First-principles data

When an O atom (bonded to 3 In; 2.89 Å from the defect) at an O vacancy holding one H (charge +1; as H on metal; the missing O was bonded to 2 In and 2 Zn; nearest metals Zn at 1.7 Å, Zn at 2.0 Å, In at 2.1 Å, In at 3.0 Å and In at 3.5 Å) in a-InGaZnO4 model prepared by cooling at 270 K/ps is calculated with LAK on r2SCAN geometries (remark: such values missed their lab check; a learned potential made the glass), the ¹⁷O QCC (C_Q) is 6.26 MHz.